[DFT-PBE] bcc Nb, (1 1 0) facet, 18.5 Å thin film: calculated E_gap = 0.00 eV [experiment: bulk Nb (Im-3m): band gap = 0 eV (a metal, no gap)]
[DFT-r2SCAN] Cd3 S3 Se1 Zn1 in Ima2, In on the Zn site (InZn), 1 out of 4: calculated maximum gap around the Fermi energy = 1.233 eV, calculated E_LUMO − E_HOMO = 0.000 eV